cubic Fe7InN2 in Fm-3m, no. 225 (+0.75% (001) biaxial strain) was studied in HSE06 hybrid DFT (remark: doubtful), where its energy relative to the unstrained structure equals 0.786 meV per atom and its average in-plane stress (tensile positive) equals 1.478 GPa.